PBEsol gives a Mg_Zn^0 center in tetragonal ZnMgO2 (P-4m2, tetragonal) (32-atom supercell, referenced to the pure elements) a defect formation enthalpy ΔH_f of -2.35 eV.

PBE+D3(BJ) gives the (110) face of tetragonal SiS2 (6.0 Å thick) an ionization potential (IP) of 6.73 eV.